First-principles data

DFT (LDA) predicts that R-phase BiFeO3 (remark: not the ground state) has a D(E) averaged from about 0.2 eV below to about 0.2 eV above EF of 0.779 states/eV per atom, a spin polarization near the Fermi level of -55.30 % and a largest single-site spin moment (m_max) of 3.330 Bohr magnetons. Experimentally, BiFeO3 (R3c) has an ordered moment of 3.75 μB (R3c, for Fe).